First-principles data

HSE predicts that the (10-10) surface plane of Pd6ScSn2 (No. 189) (6.5-Å-thick slab) (remark: doubtful: it includes the strain energy of another functional's geometry) has a surface energy σ of 1.2 J/m².
HSE predicts that the (110) surface of MgSO4 (I41/amd) (4.7 Å film) has a surface energy σ of 0.4 J/m².
PET-OMat-S (machine-learned potential) gives the (010) surface plane of MnPZr (No. 62) (5.4-Å-thick slab) a surface energy σ of 2.1 J/m².
HSE12s predicts that the (100) surface plane of NiRuScSi2 (No. 119) (11.5-Å-thick slab) (remark: doubtful: it includes the strain energy of another functional's geometry) has a surface energy σ of 2.3 J/m².
DFT-LDA predicts that the (100) surface plane of CdHg2SeTe2 (No. 36) (13.5-Å-thick slab) (remark: doubtful: it includes the strain energy of another functional's geometry) has a surface energy σ of 0.3 J/m².
r²SCAN+rVV10 gives the (010) surface plane of double perovskite In2MnNiO6 (10.6-Å-thick slab) a surface energy σ of 1.8 J/m².
DFT-LDA gives the (110) surface of W4Mo5 (I4/mmm) (13.3 Å film) (remark: doubtful: it includes the strain energy of another functional's geometry) a surface energy σ of 3.4 J/m².
DFT-LDA predicts that the (100) surface of CdZn2Te3 (Cmc21) (19.7 Å film) (remark: doubtful: it includes the strain energy of another functional's geometry) has a surface energy σ of 0.4 J/m².
rSCAN predicts that the (010) surface of Sc2Zr2O7 (C2/m) (8.9 Å film) (remark: doubtful: it includes the strain energy of another functional's geometry) has a surface energy σ of 1.2 J/m².
GGA-PBEsol predicts that the (010) surface plane of Ni5PPt6 (No. 71) (10.4-Å-thick slab) has a surface energy σ of 2.5 J/m².
r²SCAN gives the (10-10) surface plane of BaCoLa2 (No. 164) (10.5-Å-thick slab) a surface energy σ of 0.5 J/m².
GGA-PBEsol gives the (100) surface plane of MnRh3Sc2 (No. 65) (4.4-Å-thick slab) a surface energy σ of 1.9 J/m².
r²SCAN+SOC gives the (110) surface plane of ordered W0.5Mo0.5Pt2 (No. 123) (7.8-Å-thick slab) (remark: doubtful: it includes the strain energy of another functional's geometry) a surface energy σ of 2.6 J/m².
r²SCAN+rVV10 predicts that the (010) surface plane of CoIr (No. 62) (8.4-Å-thick slab) (remark: doubtful: it includes the strain energy of another functional's geometry) has a surface energy σ of 2.6 J/m².
HSE gives the (110) surface of Nb4WMo5 (P4/mmm) (6.8 Å film) (remark: doubtful: it includes the strain energy of another functional's geometry) a surface energy σ of 3.2 J/m².
r²SCAN+rVV10 predicts that the (110) surface plane of CrZn4 (No. 87) (12.6-Å-thick slab) (remark: doubtful: it includes the strain energy of another functional's geometry) has a surface energy σ of 1.3 J/m².
GGA-PBEsol gives the (100) surface plane of Pt5Ti (No. 65) (5.8-Å-thick slab) a surface energy σ of 2.5 J/m².
DFT-LDA gives the (010) surface plane of BiBrO2Sr (No. 11) (10.6-Å-thick slab) (remark: doubtful: it includes the strain energy of another functional's geometry) a surface energy σ of 0.7 J/m².
PBEsol+D3 predicts that the (110) surface plane of AlNaSe2 (No. 122) (4.7-Å-thick slab) (remark: doubtful: it includes the strain energy of another functional's geometry) has a surface energy σ of 0.4 J/m².
WC gives the (100) surface plane of Au2BaGa2 (No. 139) (9.1-Å-thick slab) (remark: doubtful: it includes the strain energy of another functional's geometry) a surface energy σ of 1.0 J/m².
r²SCAN predicts that the (010) surface plane of double perovskite strontium yttrium tantalate (5.9-Å-thick slab) has a surface energy σ of 1.2 J/m².
mBEEF gives the (010) surface plane of Br2O2Pb4S (No. 12) (8.1-Å-thick slab) (remark: doubtful: it includes the strain energy of another functional's geometry) a surface energy σ of 0.3 J/m².
HSE predicts that the (110) surface of NiBi2 (Pa-3) (9.2 Å film) (remark: doubtful: it includes the strain energy of another functional's geometry) has a surface energy σ of 0.5 J/m².
GGA-PBEsol gives the (11-20) surface plane of Al4IrNi2Ru (No. 166) (6.2-Å-thick slab) a surface energy σ of 1.9 J/m².